Calculated properties

| formula | symmetry | system | functional | remark | result |
|---|---|---|---|---|---|
| the aqueous conversion of [Ce(C6H6NO6)(H2O)5] (distorted capped square antiprismatic, doublet, ligand bound by 1 amine N and 3 carboxyl O) to [Ce(C6H6NO6)(H2O)2] (trigonal prismatic, doublet, ligand bound by 1 amine N and 3 carboxyl O) | - | balanced by liquid water; ligand, in any protonation state: nitrilotriacetate | LC-ωPBE-D3(BJ)/SMD//B3LYP-D4 with no outer waters | not checked against measurements | standard Gibbs energy change at 25 °C -7.8 kJ/mol |
| hexagonal La2O3 | P-3m1 | Hf on La's site next to a vacancy of La, charge -1, spin 1/2, about C1 symmetry, nucleus: Hf with 6 O at 2.07 to 2.15 Å, part of the defect, 3.37 Å from the atom with the most spin | PBEsol on HSE06 geometries | this charge is never the stable one; not fully relaxed; the isotropic part lacks core polarization | isotropic ¹⁷⁷Hf hyperfine coupling a -12.3 MHz; axial ¹⁷⁷Hf hyperfine coupling b (A∥ = a + 2b) 0.87 MHz |
| O vacancy with added 2 F near the interface of SiO2 on Si0.75Ge0.25(110) strained to Si | - | d$_{int}$ = 0.3 Å (in a-SiO$_{2}$, from interface #1) | HISS | one site in one model; shallow levels aren't counted | stable charge across the gap of Si0.75Ge0.25 0.00 e |
| gaseous LaEt2(NH2) | - | name: amidodiethyllanthanum | ωB97X-D3(BJ) | - | Hirshfeld charge on the La atom 0.82 e; Hirshfeld charge on each ethyl ligand -0.25 e; Hirshfeld charge on the amido ligand -0.33 e |
| an extra Cl atom in amorphous Ta75Si25 | - | in one cell, at the highest saddle of the easiest endless path, with nearby atoms Ta 2.33, Ta 2.34, Ta 2.40, Ta 2.41, Ta 2.95 Å away | r2SCAN | a learned potential made the glass; no mode is imaginary here, as the unstable one also moves the host | vibrational frequency of Cl in the fixed host (lowest of three modes) 224 cm⁻¹; vibrational frequency of Cl in the fixed host (middle of three modes) 337 cm⁻¹; vibrational frequency of Cl in the fixed host (highest of three modes) 432 cm⁻¹ |
| amorphous multicomponent oxide with In, Ga and Zn cations in a mole ratio of 4:1:1 | - | O atom (neighbours Ga at 1.80 Å (which has 4 O), In at 2.08 Å (5 O), In at 2.11 Å (6 O)), defect-free quenched configuration #5 | HSE06 ΔSCF on r2SCAN geometries | not checked against measurements; a learned potential made the glass | core-level O 1s binding-energy shift (relative to its element's mean in the defect-free film) 0.27 eV |
| low-cristobalite SiO$_{2}$(101) (single-silanol coverage: 4.9 nm⁻²) | - | band of the O-H stretch of weakly hydrogen-bonded OH bonded to Si (the lower in wavenumber of 2 such; one mode per cell) at the reacting site before the step O-HfCl3* + O → O-HfOCl2* + Cl (earlier: HfCl4 binds at O-H and loses Cl as HCl), slab model with a cell area of 1.6 nm² | PBEsol | not checked against measurements; rough, from few k-points | infrared intensity (per cell, summed over both in-plane directions) 530 km/mol |
| monoclinic ZrO$_{2}$ | P2$_{1}$/c, No. 14 | gallium-aluminum pair (Ga$_\text{Zr}$–Al$_\text{Zr}$), charge -2, atom: Ga with 5 O at 1.92 to 2.06 Å, part of the defect | PBEsol ΔSCF on r2SCAN geometries | such values missed their lab check, which had only other elements | core-level Ga 2p binding-energy shift (relative to Ga on Zr's site at charge -1) -0.11 eV |
| IrAl | Pm$\bar{3}$m, No. 221 | vacancy-mediated niobium diffusion, substituting for Ir, as a complex with a vacant Ir site | optB86b-vdW on r2SCAN geometries | the same calculation in r2SCAN missed its lab check; an upper bound | activation energy of diffusion at a fixed vacancy concentration 4.57 eV |
| zinc-blende GeSi | F-43m | interstitial Cr, ordered model, charge +1, 5 unpaired electrons, no free-carrier scattering, 1e20 defects/cm³, 300 K, relaxation-time approximation | r2SCAN + T-matrix and Boltzmann transport | this method missed its lab check on dopants that give free carriers; leaves out scattering by the defect's spin or reorientation; the real, disordered material conducts heat much less well | phonon frequency (below which 50% of the heat is carried) 1.6 THz; phonon mean free path (below which 50% of the heat is carried) 780 nm |
| protolytic elimination of CH$_{3}$OH from SiH$_{2}$(OCH$_{3}$)$_{2}$ + H$_{2}$ to form SiH$_{3}$OCH$_{3}$ in the gas phase | - | - | r2SCAN-D4//ωB97X-D3(BJ) | - | reaction enthalpy at 298 K 109.6 kJ/mol |
| hydroxylated m-HfO$_{2}$($\bar{1}$11) (2.3 terminal OH nm⁻², 2.3 bridging OH nm⁻²) | - | reaction O-H* + SnBr4 → O-SnBr3* + HBr (first ligand exchange), computational cell spanning 1.31 nm^2 | transition-state theory on RPBE//r2SCAN+rVV10 | r2SCAN+rVV10 missed its lab check on barriers; a lower path may exist; this method's largest rise lies between other states | log10 of the rate of crossing the barrier in s⁻¹ (from the gas at 1 Torr, per free site, 300 °C) -12.5; log10 of the rate of crossing the barrier in s⁻¹ (from the gas at 1 Torr, per free site, 400 °C) -10.7 |
| gas-phase dissociative ionization e⁻ + MoF5(hmds) → MoF4(hmds) + F⁺ + 2 e⁻ | - | hmds: bis(trimethylsilyl)amido | B2GP-PLYP-D3(BJ)//ωB97X-D3(BJ) | not checked against measurements | thermochemical threshold energy at 0 K 20.81 eV |
| hafnon (HfSiO$_{4}$) | - | substitutional bismuth on the hafnium site (Bi$_\text{Hf}$), charge 0, spin 1/2, about D2d symmetry, nucleus: O with 1 Si at 1.63 Å, 1 Hf at 2.20 Å and 1 Bi at 2.21 Å, 2.21 Å from the atom with the most spin, mean of 4 alike | DD-PBE0 on HSE06 geometries | - | isotropic ¹⁷O hyperfine coupling a -65.8 MHz; axial ¹⁷O hyperfine coupling b (A∥ = a + 2b) -16.8 MHz; quadrupole coupling eQVzz/h of ¹⁷O 4.05 MHz; net spin on the atom (in its Voronoi cell) 0.099 electrons |
| third TS of the aqueous Ge(OH)-OGeOH + HF reaction (Ge-O bond-breaking pathway, cluster model of GeO) | - | 3 further explicit waters, etchant at 1 mol/L, associative path; at this point: H transfer | B3LYP-D4/C-PCM | - | Ge-O distance (bond to the leaving group) 1.953 Å; magnitude of the imaginary frequency 572 cm-1 |
| SiH$_{3}$CH$_{3}$* → SiH$_{2}$CH$_{3}$* + H* on a RuSi(110) slab (CsCl type, Ru/Si-terminated) with a preadsorbed Cl coverage of 7.2 nm⁻² | - | periodic surface cell of 0.97 square nanometres | harmonic transition-state theory on optB88-vdW//rev-vdW-DF2 | the same calculation in rev-vdW-DF2 missed its lab check on clean surfaces' barriers; the surface itself rearranges; the layer rearranges into a higher form than its reference, and a lower one may exist | log10 of the backward rate constant in s⁻¹ (300 °C, per site at unit coverages) 10.2; log10 of the reaction probability per collision from the gas (300 °C, if the layer doesn't block it) -0.6 |